Calculated properties

crystal	case	functional	remark	result
Al(CH3)2Cl adsorbed on Al-terminated θ-CuAl2(001) precovered with 2.2 hfac per nm²	1.83 nm² cell, hfac: hexafluoroacetylacetonate	RPBE//rev-vdW-DF2	the same calculation in rev-vdW-DF2 missed its lab check on clean surfaces; the layer rearranges into a lower form than its reference; the layer has a lower arrangement that the search missed; the search may have missed a lower arrangement of the layer	binding energy to the surface (negative if bound) 0.66 eV
Pd substituting for one Co atom at a depth of 0.9 Å in Co/Si-terminated CoSi(100)	-	rev-vdW-DF2	-	perpendicular height of palladium measured from the outermost atoms of the clean surface -0.66 Å; Pd displacement from the ideal lattice site 0.22 Å; shortest Pd–Si distance 2.43 Å; shortest Pd–Co distance 2.72 Å; QTAIM charge of Pd -0.70 e; largest shift in a host atom's position 0.21 Å